Formula; Space group; Case; Functional; Work function φ [eV]
LaAg2Bi2; P4/nmm; (113) surface; r²SCAN+rVV10; 3.97